Formula, Case, Method, Remark, "E_sol (most stable site, per atom, vs. F2 gas) [eV]"
single F atom inserted into amorphous W2C, "not ZPE-corrected, lowest-energy site of one cell, surrounding W atoms at 2.22, 2.22, 2.31 and 2.49 Å", r2SCAN meta-GGA, "not checked against measurements; the glass itself settled at a site, which makes this unsure; a most stable site has a host atom moved to another place, and a lower one may have been missed; the search's rougher settings may have chosen the wrong site or path; a learned potential made the glass", -2.31